Simulation summary

LiC₂HO₂ (space group P1̄), (0 1 0) surface, thickness t = 4.7 Å
functional: HSE06@PBE
calculated smallest direct gap: 4.289 eV

CrMn₂Si (space group P4/mmm)
functional: GGA-PBEsol
lattice constant a: 2.784 Å
lattice constant c: 5.486 Å
density: 7.419 g/cm³
mean distance to the nearest neighbour: 2.398 Å
shortest distance between two atoms: 2.396 Å

Ba₆S₄Se (space group C2/m)
functional: SOGGA11
volume: 37.2 Å³/atom

Au₂F₈Zn (space group P2₁/c), Ag dopant on a Zn site, 1 in every 4 substituted
functional: r²SCAN+D4
net spin moment of the cell: 1 μB
largest spin moment on one atom: 0.559 μB

Cs₂H₂S₄Th (space group P1̄), (1 1 0) surface, thickness t = 6.5 Å
functional: GGA-PBEsol
calculated smallest direct gap: 2.544 eV

Au₅SnY₆ (space group Cmmm), (0 1 0) surface, thickness t = 15.2 Å
functional: r²SCAN
density of states within about 0.2 eV of the Fermi level: 0.527 states/eV per atom

Al4P3As (space group Amm2)
functional: v2-sregTM
calculated widest gap near the Fermi level: 1.511 eV
calculated gap between filled and empty levels: 1.511 eV

barium orthogermanate (Ba₂GeO₄) (space group I4/mmm), Y dopant on a Ba site, 1 in every 10 substituted
functional: r²SCAN
lattice constant a: 3.960 Å
lattice constant c: 13.23 Å
mean distance from the doped site to its 9 nearest neighbours: 2.548 Å
change in volume per atom: -0.191 %

CsS₃V (space group P1̄), (1 1 0) surface, thickness t = 9.9 Å
functional: GGA-PBEsol
mean distance to the nearest neighbour: 2.374 Å
distance between the film's outermost nuclei: 9.348 Å
shortest distance between two atoms: 2.086 Å

As₂BiSeY₄ (space group P2/m), Ta dopant on an Y site (next to 3 As, 2 Bi and 1 Se), 1 in every 16 substituted
functional: HSE12s
density of states within about 0.4 eV of the Fermi level: 0.251 states/eV per atom

AlFe₃Sc₂ (space group P6₃/mmc)
functional: GGA-PBEsol
transverse speed of sound in a polycrystal: 3.080 km/s
elastic Debye temperature: 425.1 K

Ca2MgAsSb (space group Cmc21), Na substituting for Ca (9-fold site), 1 in 12
functional: r²SCAN+rVV10
substitution energy: 1.97 eV

FePd4Co3Pt (space group Cm)
functional: HSE
remark: doubtful: it includes the strain energy of another functional's geometry
energy of mixing from FePd4Pt4 and FePd4Co4 in the C2/m structure: -72.35 meV/atom

CaLa₂NSn (space group P2/m), Ti dopant on a Sn site, 1 in every 6 substituted
functional: r²SCAN
density of states within about 0.4 eV of the Fermi level: 0.441 states/eV per atom
spin polarisation near the Fermi level: -16.56 %
net spin moment of the cell: 5.553 μB
largest spin moment on one atom: 2.678 μB

Cd₄Hg₃Te₇ (space group Cm)
functional: mBEEF
calculated gap between filled and empty levels: 0.044 eV

stannite-type copper cadmium tin selenide, C dopant on a Se site, 1 in every 16 substituted
functional: SevenNet-l3i5 (machine-learned potential)
substitution energy: 3.77 eV

gamma-indium monoselenide, Pt dopant on an In site (site 2 of 2), 1 in every 14 substituted
functional: LDA+U
remark: doubtful: the moment doesn't fit the electron count, so bands are partly filled on this k-mesh
net spin moment of the cell: 0.752 μB
largest spin moment on one atom: 0.264 μB

tetragonal germania, Ta dopant on a Ge site, 1 in every 8 substituted
functional: r²SCAN
net spin moment of the cell: 0.969 μB

Co₄FeGa₈Ru (space group P4/mmm)
functional: GGA-PBEsol
spin polarisation near the Fermi level: 0.51 %
energy of mixing from FeCo2Ga4 and RuCo2Ga4 in the I4/mmm structure: -2.545 meV/atom

BaAl2S4 (space group P4/nbm)
functional: GGA-PBEsol
volume: 24.7 Å³/atom

GaSiGe2C3N (space group Pm)
functional: PET-OMAD-S (machine-learned potential)
bulk modulus: 186 GPa

fluorite-type PtSn2 (space group Fm-3m), Zn substituting for Pt, 1 in 8
functional: r²SCAN
lattice constant a: 6.505 Å
mean distance from the doped site to its 8 nearest neighbours: 2.838 Å
change in volume per atom: 1.139 %

Ta3Nb2TiC6 (space group P1), neutral Nb vacancy (site 1 of 2), 24-atom cell, from the pure elements
functional: r²SCAN+SOC
remark: doubtful: it includes the strain energy of another functional's geometry
formation energy: 4.88 eV

CuGaO₄Sn₂ (space group C2/m), neutral antisite Cu on the Sn sublattice, cell size N_atoms = 32
functional: r²SCAN
net spin moment of the cell: 1 μB
largest spin moment on one atom: 0.585 μB